Simulation summary

We ran harmonic transition-state theory on optB88-vdW//rev-vdW-DF2 on the Langmuir–Hinshelwood step NH2* + O* → NH* + OH* on the Si-terminated (10-11) plane of hexagonal-phase MoSi2 (remark: the same calculation in rev-vdW-DF2 missed its lab check on barriers) and found that its log10 of the site-normalized forward rate constant in s⁻¹ at unit coverages, 200 °C is 2.7, its log10 of the site-normalized forward rate constant in s⁻¹ at unit coverages, 300 °C is 4.7, its log10 of the site-normalized forward rate constant in s⁻¹ at unit coverages, 400 °C is 6.1 and its common logarithm of the rate constant of the back reaction in s⁻¹ per site, at 300 °C and unit coverages is 8.0.